GaPt₃Ca₃ in Cmcm
functional: revTPSS
volume: 21.7 Å³/atom

CuGa₈B₇F₃₂ in P1
functional: HSE
calculated band gap: 2.37 eV

CoLaPO in P4/nmm
functional: r²SCAN
energy of formation: -2.09 eV/atom

SnCu₂SeS₂ in Cmc2₁, (100) slab
functional: r²SCAN
remark: on (100), next to S
barrier to splitting gaseous H2 in r2SCAN: 1.85 eV
energy of H2's fragments side by side in r2SCAN: 0.47 eV
transition-state energy for splitting H2 in r2SCAN: 1.85 eV

beta-ZrSi, (010) slab
functional: r²SCAN
surface energy: 2.13 J/m2

RuAg₂₄Sb₇O₃₂ in P1
functional: r²SCAN
remark: the magnetic order is undecided
largest atomic moment: 1.44 μB
magnetisation: 0.04 T
lead of parallel spins over the best other order: 0.0 meV per magnetic atom

In₃₁NiS₃₂ in Cm
functional: r²SCAN
density: 4.94 g/cm³
energy above competing phases: 36 meV/atom
cohesive energy: 3.38 eV/atom

VPtO₄ in I4₁md, (310) slab
functional: r2SCAN+U+rVV10
surface energy: 1.45 J/m2

BeO in Fm-3m
functional: HSE
calculated least direct gap: 10.83 eV
density: 3.54 g/cm³
energy above competing phases: 495 meV/atom
experimental value: BeO (P63mc): band gap 10.5 eV, density 3 g/cm³ (fiber)

SnGaCuS₄ in I4̄, (100) slab
functional: HSE06, as a correction to r2SCAN+rVV10
remark: a learned potential puts a cut that couldn't be used 0.06 J/m² lower
ionisation energy by HSE06 at the most stable face: 6.68 eV
electron affinity by HSE06: 4.37 eV

AlW₂ in P3̄m1, (011̄1) slab
functional: r²SCAN
adsorption energy of whole N2 in r2SCAN: -1.04 eV

HfMnFe4 in F-43m, (311) surface
functional: r²SCAN
surface energy: 2.28 J/m2

AlLa₃Se₆ in Cmc2₁, neutral vacant Se site (Va_Se)
functional: r²SCAN
change of the net moment by a vacancy: 0.00 μB

Pb₂Cs₂Te₃ in I2₁3, (111) slab
functional: r2SCAN+rVV10
remark: may be polar
surface energy: 0.26 J/m2

Al4GeO8 in C2/m, (20-1) surface
functional: r²SCAN
adsorption energy of H2O on a metal or metalloid ion: -1.60 eV
adsorption energy of NH3 on a metal or metalloid ion: -1.64 eV
adsorption energy of H2O on a metal or metalloid ion less that of NH3: 0.04 eV

BiZrY in I4/mmm, compare: mixture
functional: RPBE against the same mixture relaxed again
energy in RPBE above the mixture of its competing phases: 48 meV per atom

NiAs-type TiSb in P6₃/mmc, (101̄0) slab, slab: large
functional: RPBE
adsorption energy of H by RPBE: -0.57 eV

Ga₁₇As₇O₄₂ in P1, spin-unpolarized
functional: r2SCANh
energy of formation: -1.80 eV/atom

TaHfB₂ in Pmmn
functional: r²SCAN
shear modulus: 182 GPa
Young's modulus: 435 GPa

MgHf4N5 in I4/m, (001) surface
functional: r²SCAN
remark: on (001), next to Hf and N
barrier to splitting adsorbed H2 in r2SCAN: 0.68 eV
barrier to splitting gaseous H2 in r2SCAN: 0.567 eV
energy of H2's fragments side by side in r2SCAN: 0.34 eV
transition-state energy for splitting H2 in r2SCAN: 0.57 eV

Zn₂Sr₂As₃ in C2/m, (010) slab
functional: r2SCAN+rVV10
semilocal ionisation energy: 3.43 eV
semilocal electron affinity: 3.08 eV

Bi₂ZnSr in I4/mmm, interstitial B (Bᵢ)
functional: r2SCAN+rVV10
remark: sensitive to the k-mesh, with the framework broken
binding energy of one added B atom: -2.75 eV

Hf₄BN₃ in R3̄m
functional: r2SCAN+rVV10
density: 13.15 g/cm³
energy above competing phases: 75 meV/atom
cohesive energy: 7.59 eV/atom
states at Fermi level: 0.22 per eV per atom

AlCo₆Mn₅ in Cmmm
functional: r²SCAN
remark: 30% if the elements aren't told apart
share of the equilibrium shape on its main form of face: 21 %